Calculated properties

DFT (PBEsol) run on AlCoCuNi in F-43m (remark: not the ground state) finished: density of electronic states g(E) within roughly 0.2 eV on either side of the Fermi level = 1.217 states/eV per atom, average electron speed at the Fermi level = 2.250 10⁵ m/s, spin polarisation in the vicinity of the Fermi level = -58.27 %, largest local magnetic moment (spin contribution) = 0.804 Bohr magnetons
DFT (PBEsol) run on Al2Ni3Ti3 in Pm, biaxial ε∥ = +1%, (001) plane finished: density of electronic states g(E) within roughly 0.2 eV on either side of the Fermi level = 0.911 states/eV per atom, ΔE vs. the undeformed cell = 1.525 meV atom⁻¹, direction-averaged in-plane stress σip (positive for tension) = 1.707 GPa
optB88-vdW run on GeN4Si2Zn in I-4 finished: density of electronic states g(E) within roughly 0.2 eV on either side of the Fermi level = 0.064 states/eV per atom
DFT (PBEsol) run on HfSi4W in Amm2 finished: density of electronic states g(E) within roughly 0.2 eV on either side of the Fermi level = 0.577 states/eV per atom
DFT (PBEsol) run on FeO6Sr2Ti in Fm-3m, cell parameters taken from Sr2HfFeO6 finished: density of electronic states g(E) within roughly 0.2 eV on either side of the Fermi level = 0.384 states/eV per atom, spin polarisation in the vicinity of the Fermi level = -86.73 %, largest local magnetic moment (spin contribution) = 1.688 Bohr magnetons
DFT (r2SCAN) run on AsNb4P3 in C2, biaxial ε∥ = +2.25%, (010) plane (remark: doubtful) finished: density of electronic states g(E) within roughly 0.2 eV on either side of the Fermi level = 0.113 states/eV per atom
DFT (r2SCAN) run on Pt2Si2Th in I4/mmm, -3.6% biaxial strain parallel to (100), zero out-of-plane strain finished: density of electronic states g(E) within roughly 0.2 eV on either side of the Fermi level = 0.416 states/eV per atom, ΔE vs. the undeformed cell = 67.17 meV atom⁻¹, direction-averaged in-plane stress σip (positive for tension) = -18.27 GPa
DFT (PBEsol) run on CoNi3Pb3Si in Pm, cell parameters taken from CoNi3SiGe3 finished: density of electronic states g(E) within roughly 0.2 eV on either side of the Fermi level = 0.293 states/eV per atom
DFT (PBEsol) run on CrN2Nb in P4/mmm, uniaxial [100] strain of -1.5% finished: density of electronic states g(E) within roughly 0.2 eV on either side of the Fermi level = 0.449 states/eV per atom, average electron speed at the Fermi level = 6.001 10⁵ m/s, spin polarisation in the vicinity of the Fermi level = 2.07 %, largest local magnetic moment (spin contribution) = 2.340 Bohr magnetons, uniaxial stress (tension positive) = -6.162 GPa
DFT (PBE) run on Ge2Ir3PtSi2 in Amm2, cell parameters taken from PtNi3Ge2Si2 finished: density of electronic states g(E) within roughly 0.2 eV on either side of the Fermi level = 0.600 states/eV per atom
DFT (PBEsol) run on Au3In3Ti2 in Amm2, cell parameters taken from Hf2Au3In3 finished: density of electronic states g(E) within roughly 0.2 eV on either side of the Fermi level = 0.690 states/eV per atom
DFT (PBEsol) run on CoCuNi in P3m1, uniaxial [1-100] strain of -2% finished: density of electronic states g(E) within roughly 0.2 eV on either side of the Fermi level = 1.110 states/eV per atom, average electron speed at the Fermi level = 2.966 10⁵ m/s, spin polarisation in the vicinity of the Fermi level = -68.13 %, largest local magnetic moment (spin contribution) = 1.623 Bohr magnetons
DFT (r2SCAN) run on Hf3TiB4 in Cmmm, at 9 GPa finished: density of electronic states g(E) within roughly 0.2 eV on either side of the Fermi level = 0.472 states/eV per atom
WC run on In3Ni in P63/mmc (remark: doubtful) finished: density of electronic states g(E) within roughly 0.2 eV on either side of the Fermi level = 0.452 states/eV per atom
vdW-DF run on MoNb3W4 in Cmm2, biaxial ε∥ = -1%, (001) plane finished: density of electronic states g(E) within roughly 0.2 eV on either side of the Fermi level = 0.643 states/eV per atom, ΔE vs. the undeformed cell = 4.293 meV atom⁻¹, direction-averaged in-plane stress σip (positive for tension) = -3.915 GPa
DFT (r2SCAN) run on AuGaSeTe in P3m1 finished: density of electronic states g(E) within roughly 0.2 eV on either side of the Fermi level = 0.165 states/eV per atom, average electron speed at the Fermi level = 3.014 10⁵ m/s
DFT (PBEsol) run on RuCoSi4 in R-3m, at 7.5 GPa finished: density of electronic states g(E) within roughly 0.2 eV on either side of the Fermi level = 0.340 states/eV per atom
SCAN run on FeS4Ta in P-6m2 finished: density of electronic states g(E) within roughly 0.2 eV on either side of the Fermi level = 0.441 states/eV per atom, spin polarisation in the vicinity of the Fermi level = -32.54 %, largest local magnetic moment (spin contribution) = 2.132 Bohr magnetons
DFT (PBE) run on Fe2GaP in P21 finished: density of electronic states g(E) within roughly 0.2 eV on either side of the Fermi level = 0.773 states/eV per atom, spin polarisation in the vicinity of the Fermi level = -72.52 %, largest local magnetic moment (spin contribution) = 1.149 Bohr magnetons
DFT (LDA) run on MoReTe4 in P-6m2 (remark: doubtful) finished: density of electronic states g(E) within roughly 0.2 eV on either side of the Fermi level = 0.621 states/eV per atom, largest local magnetic moment (spin contribution) = 0.000 Bohr magnetons
DFT (LDA) run on Ag5CuGe2 in Pm (remark: doubtful: the k-mesh, or the interpolation on it, may be too coarse) finished: density of electronic states g(E) within roughly 0.2 eV on either side of the Fermi level = 0.261 states/eV per atom
WC run on N2NbTa in P-6m2, ε = +3.6% along [1-100], all other strain components zero (remark: doubtful) finished: density of electronic states g(E) within roughly 0.2 eV on either side of the Fermi level = 0.077 states/eV per atom
DFT (PBE) run on HfZrV2Si4 in Pm, on the lattice of HfZrTi2Si4 finished: density of electronic states g(E) within roughly 0.2 eV on either side of the Fermi level = 0.681 states/eV per atom
DFT (PBEsol) run on AuYO2 in P3m1, on the lattice of AuBiO2 finished: density of electronic states g(E) within roughly 0.2 eV on either side of the Fermi level = 0.338 states/eV per atom, average electron speed at the Fermi level = 2.179 10⁵ m/s